DFT results

Within DFT-r2SCAN, a (010)-oriented surface of Ga1 Li1 O4 Si1 (Pna21, #33) (Li (out of LiGa) termination above O, SiO2, O, Ga (out of LiGa) and LiGa, from the bulk band edges) is found to have an electron affinity (EA) of 2.69 eV.

A (001)-oriented surface of Na2CrO4·4H2O (P21/c, #14) (H termination above a half-occupied layer of Na and O, from the bulk band edges) was studied in DFT-HSE06, where its electron affinity (EA) equals 3.13 eV.

Within DFT-r2SCAN, a (10-11)-oriented surface of Ga1 O2 Pt1 (R-3m, #166) (a half-occupied layer of Pt termination above O) is found to have a direction-averaged surface stress (tensile positive) of 1.0 N/m.

A missing S atom (v_S) in ordered Ge0.5Si0.5S2 (I-4, #82) was studied in r²SCAN with HSE06 band edges, where its zero-phonon line (ZPL) for electron capture at q = +2 equals 2.09 eV, its Franck–Condon relaxation energy on electron trapping by the +2 charge state equals 0.64 eV, its average vibrational quantum for electron capture by a centre of charge +2 equals 30 meV, its lower bound on the electron–phonon coupling strength (Huang–Rhys S) for electron capture at defect charge +2 equals 21.6, its classical barrier for nonradiative electron capture in the +2 charge state equals 0.82 eV and its PL band maximum ħω_max for radiative capture of a CBM electron in charge state +2 equals 1.45 eV.

Zr on Y's site in Y3CuO6 (P-1) (site 1a at 0 0 0) was studied in r²SCAN with HSE06 band edges (remark: further charges may be stable), where its no. of unpaired electrons for defect charge +1 equals 0.00 and its no. of unpaired electrons for defect charge 0 equals 1.

Bi3As (R3m) was studied in r²SCAN+rVV10, where its shortest Bi–As bond length equals 2.85 angstrom and its Bi–Bi nearest-neighbor distance equals 3.03 angstrom.

Within DFT-r2SCAN, migration of the Cu interstitial in wurtzite beryllium monoxide (charge state 0, unpaired electrons: 1) (remark: this method missed its lab check) is found to have an activation energy for migration in the (0 0 1) plane of 0.68 eV.

A (01-12)-oriented surface of Al8 Hf1 Sc3 (R3m, #160) (2 Sc termination above 2 Al) was studied in DFT-r2SCAN, where its WF equals 3.60 eV.

Within r²SCAN with HSE06 band edges, a Dy self-interstitial (Dy_i) in Dy2 S4 Zn1 (Pnma, #62) (under the most favorable growth conditions for the defect) (remark: further charges may be stable) is found to have an E_form at the VBM (q = +3) of -4.45 eV, an E_form at the VBM (q = +2) of -2.33 eV and an E_form at the VBM (q = +1) of 0.23 eV.

Within DFT-r2SCAN, a (21-30)-oriented surface of hexagonal delafossite YCuO2 (CuO2 termination above 2 Y) is found to have a surface energy of 1.06 J m⁻².

Within DFT-r2SCAN, a neutral missing Se atom (v_Se) in K1 Li1 Se1 (P4/nmm, #129) (Se-rich limit) is found to have an energy of formation of 5.07 eV.

Within r²SCAN with HSE06 band edges, C on O's site in Au3ScO6 (P-1) (site 2i at 0.18 0.14 0.65) (remark: further charges may be stable) is found to have a (0/−1) defect level above the top of the valence band of 1.57 eV, a (0/−1) defect level below the bottom of the conduction band of 0.96 eV, a (−1/−2) defect level above the top of the valence band of 2.04 eV and a (−1/−2) defect level below the bottom of the conduction band of 0.49 eV.

P on Si's site next to a vacancy of Si in HfSiO4 (I41/amd) was studied in DFT-HSE06 (remark: P_Si–v_Si(-3) may not be converged; P_Si–v_Si can rearrange into a lower defect), where its (0/−3) defect level above the top of the valence band equals 2.84 eV and its (0/−3) defect level below the bottom of the conduction band equals 4.40 eV.

A (001)-oriented surface of Al1 Cu1 (C2/m, #12) (Cu termination above Al) was studied in DFT-r2SCAN, where its direction-averaged surface stress (tensile positive) equals 2.6 N/m.

A (100)-oriented surface of Ba2 In1 Ir2 Sn3 (Cm, #8) (a half-occupied layer of Ba termination above InSn) was studied in DFT-r2SCAN, where its WF equals 2.74 eV.

The (100) surface of In3SbS6 (P21/m) (ending in 2 S over In and, on the other side, ending in In over 2 S) was studied in r²SCAN+rVV10, where its avg. surface energy γs equals 0.39 J m⁻², its E − E_VBM of occupied surface states equals 0.31 eV, its offset of the empty surface band minimum below the bulk CBM equals 0.46 eV and its azimuthally averaged mean surface stress (tensile > 0) equals 0.4 N/m.